| Compound | Symmetry | System | Theory | Result |
|---|---|---|---|---|
| orthorhombic Pb$_{2}$O$_{3}$ (lead sesquioxide) | Cmcm | under uniaxial strain of +1% in the [100] direction | DFT (PBEsol) | energy relative to the unstrained cell 0.791 meV/atom; uniaxial stress, positive in tension 1.889 GPa |
| tetragonal SrCu$_{2}$O$_{2}$ | I4$_{1}$/amd | -1.6% isotropic strain within the (001) plane | DFT (PBE) | energy relative to the unstrained cell 2.378 meV/atom; mean in-plane stress, positive in tension -1.442 GPa |